Computed values

| Compound | System | Theory | Remark | Initial-state contribution to the O 1s binding energy shift from the average over O atoms in the defect-free film [eV] | Change in the atom's initial-state O 1s binding energy on introducing the defect [eV] |
|---|---|---|---|---|---|
| amorphous In-Ga-Zn-O (In:Ga:Zn = 3:2:1) | O atom (bonded to 2 In and 2 Ga; 3.11 Å from the defect) at an O vacancy holding one H (charge -1; as H on metal; the missing O was bonded to 1 In, 1 Ga and 1 Zn; nearest metals Zn at 1.9 Å, Ga at 1.9 Å, In at 2.2 Å, Ga at 3.2 Å and In at 3.7 Å) | r2SCAN | not checked against measurements; a learned potential made the glass; metals trap two of the electrons, and in HSE06 such forms are almost never as stable as charge +1; without the cell's charged background, about 0.2 eV higher per unit of positive charge; with the core hole its sign may differ | 0.20 | -0.17 |